Calculated properties

diamond cubic Si (Fd-3m), interstitial Zn, charge +1, spin 1/2, about Td symmetry, nucleus: Zn with 10 Si at 2.47 to 2.77 Å, part of the defect and with the most spin by HSE06 hybrid DFT (remark: probably depends on the cell's size) => eQV_zz/h (⁶⁷Zn) 0.00 MHz, atomic spin population (Voronoi partitioning) 0.196 electrons, s-projected spin magnetization within the atom's PAW sphere 0.158 electrons, spin-up minus spin-down p occupation in the atom's PAW sphere 0.008 electrons, integrated d spin density inside the atomic PAW sphere -0.004 electrons
electron-impact ion-pair formation from gas-phase Ta(NH2)3 yielding Ta(NH2)2⁺ and NH2⁻ by CCSD(T)//ωB97X-D3(BJ) (remark: not checked against measurements; a ground state's spin is unsure) => reaction threshold energy from thermochemistry at 0 K 10.09 eV
[V(OH)(H2O)5]⁺ cation in water, octahedral structure, 2S + 1 = 4 by ωB97M-V/SMD//B3LYP-D4 with no outer waters => E_HOMO -6.987 eV, orbital energy of the possibly diffuse LUMO 0.433 eV, implicit solvation energy -360.9 kJ mol⁻¹, total dipole moment (COM origin) 7.64 D
4-atom W cluster on β-Si3N4(10-10) with 4.5 NH2 and 4.5 NH per nm² by r²SCAN+rVV10 (remark: this method missed its lab check; reactions weren't searched for, so a lower one may exist) => energy of the surface-bond-breaking configuration relative to the lowest-energy intact configuration -0.94 eV
gas-phase ion-pair formation e⁻ + tBuNHNH2 → (CH3)3CNNH2⁺ + H⁻ + e⁻, parent molecule: tert-butylhydrazine by B2GP-PLYP-D3(BJ)//ωB97X-D3(BJ) (remark: not checked against measurements) => reaction threshold energy from thermochemistry at 0 K 9.33 eV
CH3I adsorbed on C54-TiSi2(111) with Si termination by r²SCAN+rVV10//rev-vdW-DF2 (remark: the same calculation in rev-vdW-DF2 missed its lab check on binding energies) => harmonic-oscillator adsorption free energy at 10 Pa, 200 °C 0.54 eV, harmonic-oscillator adsorption free energy at 10 Pa, 300 °C 0.76 eV, harmonic-oscillator adsorption free energy at 10 Pa, 400 °C 0.98 eV
the second transition state in the aqueous cleavage of the Ta-O bond of TaO(OH)2-OTaO(OH)2 (a cluster model of Ta2O5) by HF2⁻ with NH4⁺, 3 further explicit waters, etchant at 1 mol/L, its parts already together, a path on which the metal first binds the new group; at this point: Ta-F forms by B3LYP-D4/C-PCM => d(Ta–O) for the bond to the leaving group 1.866 Å, modulus of the imaginary frequency ωi 87 cm⁻¹, r(Ta–F, forming) 3.366 Å, entering group–reaction centre–leaving group angle 67 degrees
sandwich of non-crystalline Al2O3 between tungsten (110) slabs enriched in oxygen by 6.2 atoms per nm², O atom (bonded to 1 Al at 1.80 Å and 2 W at 2.04 to 2.05 Å; 1.7 Å into the amorphous Al2O3 from the electrode's outer plane) in a stack by PBEsol ΔSCF on r²SCAN geometries (remark: atoms' shifts narrowly missed their lab check; one small model of the interface; the stack has a lower, rebuilt form; the shift's zero is unsure by a few tenths of an eV) => ΔEB(O 1s) relative to the a-Al2O3 average taken 3–5.5 Å from the metal electrode -1.13 eV, initial-state term of ΔEB(O 1s) relative to the mean EB at 3–5.5 Å from the metal in the a-Al2O3 0.20 eV, final-state contribution to the O 1s core-level shift relative to the mean line in amorphous Al2O3 3 to 5.5 Å from the metal -1.33 eV
gas-phase dissociative ionization e⁻ + Ti(NMe2)(OH)2 → Ti(OH)2 + NMe2⁺ + 2 e⁻ by B2GP-PLYP-D3(BJ)//ωB97X-D3(BJ) (remark: not checked against measurements; a ground state's spin is unsure; the ion is taken intact, though it has a lower isomer) => reaction threshold energy from thermochemistry at 0 K 12.35 eV
bare (100) face of TiN vs. amorphous SiO2 with 4.1 OH per nm², initial uptake of (1-ethyl-1,4-cyclohexadiene)(ethylbenzene)ruthenium after the inhibitor acetylacetone (enol) (100 Pa; a layer with a one-molecule gap in each cell wherever it stays), at 10 Pa precursor by transition-state theory on r²SCAN+rVV10 (no better than guessing on published processes) (remark: this method missed its lab check on sticking probabilities; first steps on ideal surfaces, not a film's selectivity; one patch of a glass that a learned potential made; the limits are for a further step that takes 1 s or no time; the reference surface relaxed to a lower form; the slab has a lower form; this approach missed its lab check on selectivity; uptake on SiO2 is rough; uptake on TiN(100) is rough) => lower bound on log10 of the TiN(100):SiO2 uptake-rate ratio at 150 °C -25.0, lower bound on log10 of the TiN(100):SiO2 uptake-rate ratio at 250 °C -21.0, lower bound on log10 of the TiN(100):SiO2 uptake-rate ratio at 350 °C -17.7, upper-bound log10 uptake-rate ratio TiN(100)/SiO2 at 150 °C -20.6, upper-bound log10 uptake-rate ratio TiN(100)/SiO2 at 250 °C -13.8, upper-bound log10 uptake-rate ratio TiN(100)/SiO2 at 350 °C -10.1
O2 adsorbed on the Si-terminated Mo3Si(110) surface by rev-vdW-DF2 (remark: this method missed its lab check) => E_ads (negative if bound) -2.50 eV, formation energy relative to H2O(g) and H2(g) 2.35 eV
C5H5 adsorbed on the Al/Co-terminated CoAl(110) surface, 0.91 nm² surface supercell by optB88-vdW//rev-vdW-DF2 (remark: not checked against measurements; at best metastable in rev-vdW-DF2; a forced packing, past saturation) => adlayer formation energy per adsorbate at 5.5/nm², with gaseous CH4 and H2 as reference states 5.97 eV